| Formula | Symmetry | Case | Theory | Remark | Result |
|---|---|---|---|---|---|
| amorphous 2:1:3 indium-gallium-zinc oxide | - | O atom (bonded to 1 In and 3 Zn; 2.81 Å from the defect) at interstitial H (charge -1; as H on metal; nearest metals Zn at 1.6 Å, Zn at 1.7 Å, Ga at 2.5 Å, Zn at 2.5 Å and Ga at 3.0 Å) | LAK on r2SCAN geometries | such values missed their lab check; a learned potential made the glass; usually not the lowest form at this charge | oxygen-17 quadrupolar coupling C_Q -3.07 MHz |
| baddeleyite-type HfO<sub>2</sub> | - | Zr-Cu pair (Zr<sub>Hf</sub>–Cu<sub>i</sub>), charge +2, spin 1/2, about C1 symmetry, nucleus: Hf with 7 O at 2.04 to 2.23 Å and 1 Cu at 2.55 Å, 2.55 Å from the atom with the most spin, the lower in isotropic coupling's size of 2 such | DD-PBE0 on HSE06 geometries | hardly checked against measurements for such a metal; the isotropic part lacks core polarization | Hf-177 isotropic HFCC -5.45 MHz; dipolar ¹⁷⁷Hf hyperfine coupling constant T (A∥ = a<sub>iso</sub> + 2T) -0.31 MHz |
| InGaZnO<sub>4</sub> | P2/m | Mg-vacancy pair (Mg<sub>Zn</sub>–V<sub>In</sub>), cation-ordered structure, In site coordinated by 6 O, average distance 2.19 Å, total magnetic moment 1 μB for q = -2 and 0 μB for q = -3 | DD-r2SCAN | the same atoms are lower as another defect; the pair isn't bound at some charges; such values missed their lab check | photon energy of vertical emission on electron capture at charge -2, if radiative 0.57 eV; vertical photoionisation energy for electron release from charge state -3 3.15 eV; vertical PL energy, valence band hole captured by the defect at q = -3 0.93 eV; vertical absorption energy for exciting a valence band electron to the defect at charge -2 3.51 eV |
| ZrC | Fm-3m | vacancy-mediated Ge diffusion, substitutional on the C site, paired with V_C | DFT-r2SCAN | this method missed its lab check | activation energy for diffusion with a frozen-in vacancy concentration 2.92 eV |
| GaAs(110) + 5.9 H/nm² (adsorbed on the bare surface) | - | removal of one surface atom as GaH3(g), 1.35 nm² supercell | rev-vdW-DF2//r2SCAN+rVV10 | not checked against measurements; an upper bound | energy cost of removal at the easiest site found, with any ligands abstracted from the surface 3.23 eV |
| monolayer Ga<sub>2</sub>SSe<sub>2</sub> in the α-In<sub>2</sub>Se<sub>3</sub> structure with atomic sequence S–Ga–Se–Ga–Se from bottom to top | - | geometry optimized from a polar guess, CN 4 metal at the bottom and CN 6 metal at the top | DFT-PBEsol | not checked against measurements | VBM energy with the top-side vacuum level set to zero -5.865 eV; vacuum-aligned CBM (top-side vacuum reference) -5.191 eV |
| monoclinic ZrO2 | P21/c | C on O's site next to Ti on Zr's site, in its lowest form at each charge | DD-r2SCAN | its two charges lie on unlike sites or axes; not checked against measurements | trap level E<sub>t</sub> − E<sub>v</sub> (+2/-2) 3.60 eV; pressure coefficient of the (+2/-2) charge transition level with respect to the valence band edge 14 meV/GPa; pressure coefficient of the energy separation from the (+2/-2) level up to the CBM -12 meV/GPa |
| bare AlN(10-10) | - | Cl atom (in Cl3Ti; bonded to Ti, and to Al of the surface; Cl-Ti 2.55 Å, Cl-surface Al 2.26 Å) of the adsorbed product of the step TiCl4 → TiCl3* + Cl*, coverage 1.08 per nm² | r2SCAN ΔSCF on r2SCAN+rVV10 geometries | not checked against measurements; the product may have lower forms | Cl 2p3/2 binding energy minus that of Cl bonded to Ti in gaseous TiCl<sub>4</sub> -1.89 eV; Cl 2p3/2 binding-energy shift excluding final-state relaxation, relative to Cl bound to Ti in gaseous TiCl<sub>4</sub> -0.84 eV; core-hole screening part of the Cl 2p3/2 CLS relative to Cl bonded to Ti in an isolated TiCl<sub>4</sub> molecule -1.05 eV |
| vacant Ge site near the boundary between Al<sub>2</sub>O<sub>3</sub> and a Ge(001) substrate | - | 4-fold Ge-coordinated site in Ge, 7.6 Å away from interface 1, where the upper Ge(001) face meets Al<sub>2</sub>O<sub>3</sub> | DFT-HSE06 | one site in one model; not converged with the cell's size; this method missed its lab check | thermodynamic charge-state transition energy (-1/-2) from the top of the germanium valence band 0.11 eV; (-1/-2) charge transition level below the CBM of Ge 0.55 eV; -1/-2 CTL referenced to the VBM of amorphous Al<sub>2</sub>O<sub>3</sub> 2.39 eV; E<sub>c</sub> − E(-1/-2), amorphous Al<sub>2</sub>O<sub>3</sub> 3.05 eV |
| shorted PbZr<sub>0.5</sub>Ti<sub>0.5</sub>O<sub>3</sub>-based FeCAP (P4mm phase, (001) orientation) with Cr(001) electrodes | - | 17 cation planes thick, ending in (Zr,Ti)O2, ordered alloy, bcc Cr strained to fit the film, abrupt single-domain model, at the interface that the polarization points toward | r2SCAN+rVV10 | not checked against measurements | areal density of Zr(film)–Cr(electrode) contacts 15.7 per nm²; shortest contact distance between film Zr and electrode Cr atoms 2.74 Å; ⟨d⟩ of Zr(film)–Cr(electrode) contacts 2.81 Å |
| wurtzite ZnO | - | Ag-F pair (Ag<sub>Zn</sub>–F<sub>O</sub>), charge 0, atom: O with 3 Zn at 1.91 to 1.93 Å and 1 Ag at 2.23 Å, 2.2 Å from the defect | DFT-r2SCAN | - | ground-state Bader charge of O -1.23 e; O Bader charge variation ΔQ with respect to the perfect lattice 0.04 e |
| CH<sub>3</sub> loss from Al(acac)(CH<sub>3</sub>)<sub>2</sub>* giving Al(acac)(CH<sub>3</sub>)* + CH<sub>3</sub>* on Ni(111) | - | acac: acetylacetonate | RPBE//rev-vdW-DF2 | DFT didn't follow the whole path | transition-state energy referenced to the vapor-phase reactant 1.46 eV |
| aqueous HF attack on the In-O bond joining In(OH)<sub>2</sub>(H<sub>2</sub>O) and OZn(OH)(H<sub>2</sub>O)<sub>2</sub> in a cluster model of an In/Ga/Zn/Sn oxide like IGZO or ITO | - | 3 extra explicit H2O, [etchant] = 1 M, incoming ligand coordinates to the metal first | r2SCAN-D4/SMD//B3LYP-D4 | this method missed its lab check; the change with temperature is unreliable; the metal has fewer neighbors than in many solids, so may react far more easily than its film; the metal may hold too few waters; ωB97M-V's barriers on metals are below measured ones; forms with a further bridge, which can be much lower, were left out | log10 k (Eyring, per bond, k in s⁻¹, 80 °C, 1 M etchant) 8.0 |
| the gas-phase silylation Ti(CH3)Cl3 + SiH2Cl2 → Ti(SiHCl2)Cl3 + CH4 | - | - | ωB97X-D3(BJ) | - | R_Ti–C (reacting bond in reactant 1) 2.01 Å; MBO of the reacting Ti–C bond in reactant 1 1.20; Hirshfeld atomic charge on titanium in reactant 1 0.45 e; reacting H-Si bond distance in reactant 2 1.47 Å; H-Si Mayer BO (reacting bond, reactant 2) 0.94 |
| Si-terminated hexagonal MoSi<sub>2</sub>(10-11) with subsurface interstitial F | - | 9.8 F/nm² adlayer (7 per cell), weakest-bound atom placed in its most stable position at most 2.15 Å beneath the surface, all others adsorbed | rev-vdW-DF2 | a whole plane shifted sideways, so it may depend on the slab's size | h_F above the clean-surface top atomic plane -1.39 Å; d<sub>min</sub>(F–Si) 1.78 Å; d<sub>min</sub>(F–Mo) 2.14 Å; nearest-neighbor F–F distance between this atom and the rest of the layer 4.20 Å; Bader effective charge of F -0.94 e |
| Mo | Im-3m | cleavage through a sheet of Zr on Mo sites in the (100) plane, 2.52 Zr per nm² or 1 per 4 primitive cells of the plane, neutral cell, cut between atomic planes 1.58 Å apart | r2SCAN+rVV10 on r2SCAN geometries | not checked against measurements; r2SCAN probably overstates the clean faces' magnetism | change in work of separation per Zr solute atom vs. the undoped crystal, without surface relaxation -1.24 eV; σ<sub>max</sub> of the rigid traction–separation curve (estimated at the r²SCAN peak position) 41.4 GPa; relative change in maximum cleavage stress with respect to the pristine crystal, estimated at the separation where the r²SCAN traction peaks -7.2 % |
| P-3m1 hexagonal La<sub>2</sub>O<sub>3</sub> (0001) film, free-standing, 6 cation layers | - | 1 substitutional Lu on La sites per 53 Å² cell, first cation layer, no adsorbates, 2×2 in-plane supercell, hkl relative to a 3.9 Å × 3.9 Å × 6.1 Å cell | r2SCAN+rVV10 | not checked against measurements | average bond-vector change from doping in cation layer 1, counting from the doped side 0.26 Å; average bond-vector change from doping in cation layer 2, counting from the doped side 0.18 Å; average bond-vector change from doping in cation layer 3, counting from the doped side 0.06 Å; average bond-vector change from doping in cation layer 4, counting from the doped side 0.04 Å; average bond-vector change from doping in cation layer 5, counting from the doped side 0.02 Å; average bond-vector change from doping in cation layer 6, counting from the doped side 0.03 Å |
| bare α-Al2O3(1-102) | - | ordered monolayer of the thiol C6H6S (R-SH → RS* + H*, R = phenyl, H* on a surface anion) | BEEF-vdW on rev-vdW-DF2 geometries | not checked against measurements; a small difference, which magnifies errors | differential reaction energy per molecule from 2.74 to 4.11 molecules/nm² (negative = favorable) -0.9 eV |
| hexagonal La<sub>2</sub>O<sub>3</sub> | - | N-vacancy pair (N<sub>O</sub>–V<sub>O</sub>), defect charge 0, electron spin 1/2, sites O (CN 6, ⟨O–La⟩ = 2.73 Å) and O (CN 4, ⟨O–La⟩ = 2.39 Å), point symmetry close to Cs | r2SCAN on HSE06 geometries | - | summed spin population Σρ(La) 0.75 electrons; summed spin population Σρ(N) 0.03 electrons; summed spin population Σρ(O) 0.22 electrons |
| SiHI<sub>3</sub>* on TiSi<sub>2</sub>(131) (C54 phase, Si/Ti termination, cell with a < b < c) | - | - | rev-vdW-DF2 | some starts fell apart, so it may be short-lived | work function change upon adsorption at one adsorbate per 1.11 nm² 0.40 eV |
| zinc-blende CdTe | - | Ru-for-Cd substitution (Ru<sub>Cd</sub>), overall spin moment 1 μB when the defect charge is +1, 2 μB when it is 0, metastable arrangement when it is 0 | DFT-HSE06 | such energies were too low in their lab check | photon energy of vertical emission on electron capture at charge +1, if radiative 0.65 eV; vertical photoionisation energy for electron release from charge state 0 1.22 eV; vertical PL energy, valence band hole captured by the defect at q = 0 0.29 eV; vertical absorption energy for exciting a valence band electron to the defect at charge +1 0.86 eV |
| shorted parallel-plate capacitor made of (0001)-oriented WZ ZnO and (111)-oriented, tantalum-terminated TaC electrodes | - | 8 cation planes thick, rock-salt TaC strained to fit the film, single domain, at the interface that the polarization points toward | r2SCAN+rVV10 | not checked against measurements; an interface reacted; the film reconstructed here | areal density of O(film)–Ta(electrode) contacts 33.3 per nm²; shortest contact distance between film O and electrode Ta atoms 2.20 Å; ⟨d⟩ of O(film)–Ta(electrode) contacts 2.21 Å |
| amorphous indium-gallium oxide (1:1 In:Ga) | - | O atom (bonded to 2 In and 2 Ga; 3.62 Å from the defect) at an O vacancy holding one H (charge -1; as H on metal; the missing O was bonded to 3 In and 1 Ga; nearest metals In at 1.6 Å, Ga at 1.7 Å, In at 2.4 Å, In at 2.4 Å and Ga at 3.6 Å) | LAK on r2SCAN geometries | such values missed their lab check; a learned potential made the glass; metals trap two of the electrons, and in HSE06 such forms are almost never as stable as charge +1 | oxygen-17 quadrupolar coupling C_Q 3.42 MHz |
| tungsten on Al sites in the Al<sub>3</sub>Sc(111) / Ta-terminated WC-type TaN(0001) coincidence interface | - | area per solute 0.87 nm², supercell with 1:4 surface cells, rotation angle 0°, in-plane strains in TaN of -1.6% and -1.6% | DFT-r2SCAN | not checked against measurements; an idealized interface, with no sites tried inside the TaN | min E<sub>seg</sub> vs. substitutional solute in bulk Al<sub>3</sub>Sc (E<sub>seg</sub> < 0: segregation favored) 0.03 eV |
| 4H-SiC | - | V<sub>Si</sub>-mediated S<sub>Si</sub> diffusion, path: the lowest for long-range travel within one plane, charge +1 | DFT-r2SCAN | a rival form or path lies close; the supercell may bias an open shell's anisotropy; it may have changed its form; not checked against measurements | migration barrier E<sub>m</sub> (ε<sub>biaxial</sub> = -2%, (001) plane) 6.127 eV |
| OH-terminated anatase TiO<sub>2</sub>(001) (4.7 terminal OH nm⁻²) | - | Ti atom (in C6H16N2Ti; bonded to 2 N, and to 2 O of the surface) of the adsorbed product of the step O-H* + O-Ti(NEtMe)3* → (O)2Ti(NEtMe)2* + HNEtMe (earlier: Ti(NEtMe)4 binds at O-H and loses NEtMe as HNEtMe), at a coverage of 0.78/nm² | r2SCAN ΔSCF on r2SCAN+rVV10 geometries | not checked against measurements; the real surface's full reconstruction is left out; the product may have lower forms; less sure for a transition metal in a compound | core-level Ti 2p3/2 binding-energy shift (relative to Ti bonded to 4 N in gaseous Ti(NEtMe)4) 1.35 eV; initial-state part of the Ti 2p3/2 shift (relative to Ti bonded to 4 N in gaseous Ti(NEtMe)4) 2.09 eV; final-state (screening) part of the Ti 2p3/2 shift (relative to Ti bonded to 4 N in gaseous Ti(NEtMe)4) -0.74 eV |
| cubic Sc<sub>2</sub>O<sub>3</sub> | - | Zr-H pair (Zr<sub>Sc</sub>–H<sub>i</sub>), ground-state configuration in each charge state | DD-r2SCAN | the pair may not be bound; not checked against measurements | trap level E<sub>t</sub> − E<sub>v</sub> (0/-2) 6.12 eV; pressure coefficient of the (0/-2) charge transition level with respect to the valence band edge 19 meV/GPa; pressure coefficient of the energy separation from the (0/-2) level up to the CBM -11 meV/GPa |
| Ru diffusion along the Σ3 (111)[1-10] symmetric tilt grain boundary in fcc Cu | - | - | DFT-r2SCAN | this method missed its lab check | [1-10] diffusion activation energy, migration plus any defect formation 2.32 eV; [11-2] diffusion activation energy, migration plus any defect formation 2.32 eV; activation energy difference relative to bulk diffusion, along the easiest direction -0.08 eV; activation enthalpy of s·δ·D<sub>gb</sub> relative to volume diffusion, lowest-energy direction -0.05 eV |
| H-passivated Si(111) slab, one H per top Si atom, with 3.5 H per square nanometre adsorbed on it | - | 1.15 nm² supercell | r2SCAN+rVV10 | a rebuilt layer, which a real surface needn't reach; this method missed its lab check on level shifts | energy of the highest occupied electronic state in the slab's upper half, with the vacuum level at zero -4.95 eV; vacuum-referenced CBM projected on the upper half of the slab -3.58 eV |
| the reactant complex of the gas-phase abstraction Ru(PhEt)(chd) + F → Ru(cyclo[CH2CHCHCHCHCH])(PhEt) + HF | - | doublet; PhEt: ethylbenzene, chd: 1,3-cyclohexadiene | PW6B95-D3(BJ)//ωB97X-D3(BJ) | not checked against measurements | ΔH(298 K) relative to separated reactants -241.0 kJ/mol |
| amorphous gallium-zinc oxide (1:2 Ga:Zn) | - | O atom (bonded to 4 Zn; 3.22 Å from the defect) at an O vacancy holding one H (charge +1; as H on metal; the missing O was bonded to 1 Ga and 3 Zn; nearest metals Zn at 1.7 Å, Zn at 2.3 Å, Zn at 2.5 Å, Zn at 2.6 Å and Ga at 3.3 Å) | DFT-r2SCAN | such values missed their lab check; a learned potential made the glass; includes a lasting rearrangement of the glass | oxygen-17 quadrupolar coupling C_Q -2.27 MHz; asymmetry parameter η of the electric field gradient tensor 0.88 |
| wurtzite GaN | P63mc | Al on Ga's site next to Fe on Ga's site, charge 0, spin 5/2, about C1 symmetry, nucleus: Ga with 4 N at 1.94 to 1.95 Å, 3.18 Å from the atom with the most spin, the lower in isotropic coupling's size of 2 such | PBEsol on HSE06 geometries | - | ⁶⁹Ga quadrupolar coupling constant C<sub>Q</sub> 3.88 MHz; Voronoi atomic spin population ρ 0.013 electrons |